crystal & case & functional & result \\
\hline
CH$_{3}$CC on Al/Rh-terminated RhAl(110) with 4.9 preadsorbed AlCl per nm² & 1.01 nm² cell & rev-vdW-DF2 & shortest bond from adsorbate C to surface Rh 2.06 Å; shortest bond from adsorbate C to surface Al 2.14 Å; longest C-C bond length within the adsorbate 1.46 Å; C-H bond length within the adsorbate 1.10 Å \\
cyclo[CCCH2CHCCHCHCH] adsorbed on Rh(100) & - & rev-vdW-DF2 & shortest bond from adsorbate C to surface Rh 2.00 Å; longest C-C bond length within the adsorbate 1.53 Å \\